DFT results

compound & space group & case & theory & density of states within about 0.4 eV of the Fermi energy [states/eV per atom] \\
\hline
AlB$_{2}$ & P6/mmm & - & optPBE-vdW & 0.126 \\
Sc$_{6}$Ge$_{2}$PS$_{3}$ & P$\bar{1}$ & Cl$_{\mathrm{S}}$ (site 2 of 2), 1 of 9 replaced & PBEsol & 0.297 \\
Ga$_{4}$ZnAu$_{3}$La$_{2}$ & P$\bar{4}$m2 & - & HISS & 0.359 \\
SnTa$_{2}$Se$_{4}$ & Cm & - & HSE06 & 0.310 \\